Simulation summary

orthorhombic WMo<sub>3</sub>Cu<sub>2</sub>Al<sub>10</sub> (Cmmm), neutral antisite W on the Mo sublattice (next to 12 Al), 32-atom cell, from the pure elements
functional: PET-OMat-S (machine-learned potential)
formation energy: 0.57 eV

trigonal NbW<sub>3</sub>S<sub>5</sub>Se<sub>3</sub> (P3m1), neutral S vacancy (site 2 of 5), 36-atom cell, from the pure elements
functional: LDA
remark: doubtful: it includes the strain energy of another functional's geometry
formation energy: 3.94 eV

triclinic InGa<sub>6</sub>P<sub>3</sub>As<sub>4</sub> (P1), neutral antisite P on the As sublattice (site 4 of 4), 28-atom cell, from the pure elements
functional: TM
remark: doubtful: it includes the strain energy of another functional's geometry
formation energy: -0.06 eV

monoclinic MgPb<sub>2</sub>SnTe<sub>4</sub> (P2/m), neutral antisite Mg on the Pb sublattice (site 2 of 2), 32-atom cell, from the pure elements
functional: HSE06
remark: doubtful: it includes the strain energy of another functional's geometry
formation energy: -0.64 eV

hexagonal Zr<sub>4</sub>C<sub>2</sub>SbS (P-6m2), neutral Zr vacancy (site 2 of 2), 32-atom cell, from the pure elements
functional: AM05
remark: doubtful: it includes the strain energy of another functional's geometry
formation energy: 4.54 eV

cubic Cr<sub>4</sub>GeSe<sub>8</sub> (F-43m), neutral antisite Se on the Cr sublattice, 26-atom cell, from the pure elements
functional: PBEsol
formation energy: 1.88 eV

rhombohedral HfTa<sub>2</sub>VC<sub>3</sub> (R3m), neutral antisite Hf on the vanadium sublattice, 28-atom cell, from the pure elements
functional: HSE06
remark: doubtful: it includes the strain energy of another functional's geometry
formation energy: -0.56 eV

hexagonal SrNi<sub>3</sub>Si<sub>2</sub> (P6<sub>3</sub>/mmc), neutral Ni vacancy (7-fold site), 36-atom cell, from the pure elements
functional: WC
remark: doubtful: it includes the strain energy of another functional's geometry
formation energy: 1.45 eV

tetragonal Ca<sub>2</sub>Pd<sub>4</sub>Ge<sub>3</sub>Si (P-4m2), neutral Pd vacancy (site 3 of 3), 30-atom cell, from the pure elements
functional: SevenNet-0 (machine-learned potential)
formation energy: 1.31 eV

monoclinic ordered Cd<sub>0.2</sub>Zn<sub>0.8</sub>S (Cm), neutral Cd self-interstitial, 30-atom cell, from the pure elements
functional: HSE06
formation energy: 4.06 eV

tetragonal Ba<sub>2</sub>CuWO<sub>6</sub> (I4/mmm), neutral O self-interstitial, 30-atom cell, from the pure elements
functional: r2SCAN+D3(BJ)
remark: doubtful: it includes the strain energy of another functional's geometry
formation energy: 2.06 eV

TiPtAu (I4mm), neutral Ti-on-Au antisite, 27-atom cell, from the pure elements
functional: LAK
remark: doubtful: it includes the strain energy of another functional's geometry
formation energy: 0.94 eV

Sc7AlN8 (P2/m), neutral Sc vacancy (site 1 of 5), 32-atom cell, from the pure elements
functional: r²SCAN
formation energy: 9.99 eV

orthorhombic ordered MoS<sub>1.5</sub>Te<sub>0.5</sub> (Pmc2<sub>1</sub>), neutral S vacancy (site 3 of 3), 24-atom cell, from the pure elements
functional: HSE06
remark: doubtful: it includes the strain energy of another functional's geometry
formation energy: 3.12 eV

trigonal In<sub>3</sub>PAs<sub>2</sub> (P3m1), neutral As vacancy (site 1 of 4), 48-atom cell, from the pure elements
functional: SevenNet-0+D3(BJ) (machine-learned potential)
formation energy: 1.37 eV

rhombohedral Ta<sub>7</sub>Cr (R-3m), neutral Ta vacancy (site 1 of 3), 32-atom cell, Cr-rich
functional: PET-OMat-S (machine-learned potential)
formation energy: 3.11 eV

tetragonal ordered Cs<sub>0.5</sub>Li<sub>0.5</sub>I (P4/nmm), neutral I self-interstitial, 64-atom cell, from the pure elements
functional: r²SCAN
formation energy: 1.09 eV

In7GaSb8 (Pmm2), neutral H interstitial, 32-atom cell, from the pure elements
functional: r²SCAN
remark: doubtful
formation energy: 1.16 eV

tetragonal Na<sub>2</sub>CdGeSe<sub>4</sub> (I-4), neutral Na vacancy (site 1 of 2), 32-atom cell, from the pure elements
functional: r²SCAN
remark: doubtful: it includes the strain energy of another functional's geometry
formation energy: 3.12 eV

rhombohedral LaY<sub>4</sub>Se<sub>5</sub> (R-3m), neutral Se vacancy (site 2 of 3), 30-atom cell, from the pure elements
functional: HSE06
remark: doubtful: it includes the strain energy of another functional's geometry
formation energy: 4.13 eV

tetragonal Al<sub>2</sub>S<sub>2</sub>Se (I4<sub>1</sub>md), neutral antisite S on the Se sublattice, 40-atom cell, from the pure elements
functional: MS2
remark: doubtful: it includes the strain energy of another functional's geometry
formation energy: -0.32 eV

ZrTi2TaGe2 (P4mm), neutral Ta vacancy, 24-atom cell, from the pure elements
functional: PET-OMat-S (machine-learned potential)
formation energy: 2.77 eV

monoclinic ordered CdSe<sub>0.375</sub>Te<sub>0.625</sub> (Cm), neutral Te vacancy (site 1 of 3), 32-atom cell, from the pure elements
functional: HSE06
remark: doubtful: it includes the strain energy of another functional's geometry
formation energy: 2.67 eV

rhombohedral Sc<sub>4</sub>CoPd<sub>2</sub>Zn (R-3m), neutral O at an interstitial site, 32-atom cell, from the pure elements
functional: r2SCAN+rVV10
formation energy: -3.90 eV